We ran r²SCAN on C_O-H complex near the a-SiO₂/a-InGaZnO₄ interface (1.2 Å into the amorphous SiO2 from interface 1) (remark: one site in one model; not checked against measurements) and found that its detachment energy of hydrogen as a free atom, with the charge state staying at 0 is 4.27 eV and its detachment energy of hydrogen as a free atom, with the charge state staying at -1 is 4.53 eV.